First-principles data

α-quartz germanium dioxide (P3₂21, No. 154), (0001) surface plane, 5.8 Å film by LDA -> electron affinity χ 6.54 eV
PdAu, (110) film, about 10 Å thick ({100} on the underlying cubic axes) by r²SCAN+SOC -> work function Φ 5.34 eV
InAlN₂ (I-42d, No. 122), (110) surface plane, 10.1 Å film by PBE -> avg. NN distance rNN 1.935 Å, slab thickness between the outermost nuclei 8.751 Å, shortest nearest-neighbor distance 1.807 Å
Ga₂AlP₂Sb, thin (11-20)-oriented layer, about 8 Å thick (on the ordered crystal's own axes), with Bi for the outermost Sb by HSE06@PBE -> computed bandgap energy 1.41 eV
MgHgSeTe (R3m, No. 160) by HSEsol -> computed largest gap near EF 0.946 eV, computed energy gap between occupied and unoccupied states 0.946 eV
AgCuGa2O4 (P-6m2), (11-20) surface, 4.5 Å film by SCAN -> computed lowest direct band-gap energy E_dir 0.592 eV
wurtzite aluminum arsenide (P6₃mc, No. 186) by LAK -> computed lowest direct band-gap energy E_dir 2.594 eV; vs expt.: AlAs (F-43m): smallest direct gap 3.02 eV (298 K, at zone centre)
Nb₂Ti₂CN₃ (I4/mmm, No. 139) by PBE -> N(E) within ~0.4 eV of EF 0.400 states/eV per atom
tetragonal tungsten trioxide (P4/ncc, No. 130), nitrogen on the oxygen site (NO) (next to 1 W), 4.17% N by mBJ (remark: doubtful: the cells may differ in a second way, such as a distortion that only some of them made, so their differences needn't come from the stated change) -> computed largest gap near EF 1.345 eV; vs expt.: undoped WO3 (γ, monoclinic I): band gap 2.6 eV (298 K)
MgHg3S4 (P3m1) by r²SCAN+D4 -> elastic stiffness coefficient c33 94.07 GPa, elastic stiffness coefficient c44 12.99 GPa, frequency of the highest optical mode at Γ in the computed cell 352.6 1/cm, νH 0.383, polycrystalline longitudinal sound velocity 3.583 km/s, isotropic aggregate VS 1.561 km/s
CeZrO2S2 (R3m), sheet, 1 layer by MACE-MPA-0+D3(BJ) (machine-learned potential) -> cleaving energy 0.29 J/m²
Fe₂NiNO (I4mm, No. 107) by PBE -> N(E) within ~0.2 eV of EF 0.829 states/eV per atom, degree of spin polarisation around EF -57.81 %, largest local spin magnetic moment μ_spin 3.450 μB
TaWSSe₃ (P3m1, No. 156), niobium on the tantalum site (NbTa), 1 in 4 by r²SCAN+D3(BJ)-ATM -> N(E) within ~0.4 eV of EF 0.363 states/eV per atom
Y₂BiSbO₇ (Imma, No. 74) by HSE06@PBE -> computed bandgap energy 3.88 eV
bronze-phase titanium dioxide, (100) surface plane, 11.7 Å film by PBEsol -> avg. NN distance rNN 1.835 Å, slab thickness between the outermost nuclei 10.09 Å, shortest nearest-neighbor distance 1.725 Å
In₂AlSb₃ (P3m1, No. 156) by PET-OMat-S (machine-learned potential) -> mean atomic volume 34.3 Å³/atom